{"formula": "KH2PO4 (potassium dihydrogen phosphate)", "sg": "#43", "xc": "DFT (r2SCAN)", "powder SHG coefficient [pm/V]": 0.35, "largest second-harmonic generation d coefficient for all-parallel polarisations [pm/V]": 0.57, "Miller's rule coefficient Δ [pm/V]": 0.181}
{"formula": "AgZn2GaTe4", "sg": "#121", "xc": "DFT (r2SCAN)", "powder SHG coefficient [pm/V]": 81.4, "largest second-harmonic generation d coefficient for all-parallel polarisations [pm/V]": 111, "Miller's rule coefficient Δ [pm/V]": 0.173}